Calculated properties

r2SCAN predicts that platinum incorporated on the gallium sublattice (Pt_Ga) in monoclinic Ga₂O₃ (lowest formation energy configuration for each q) (remark: not checked against measurements) has a V_rel (q = 0) of 6.4 Å³.
HSE06 predicts that Ni₂SbTe₂ in No. 194 (r2SCAN-relaxed structure) (remark: without dispersion, so weakly bound layers or chains may lie too far apart) has a G/A (ballistic) across (0001) of 0.158 ×10¹⁵ S/m², a G/A (ballistic) across (101̄0) of 0.403 ×10¹⁵ S/m², a G/A (ballistic) across (112̄0) of 0.402 ×10¹⁵ S/m² and a G/A (ballistic) across (101̄1) of 0.396 ×10¹⁵ S/m².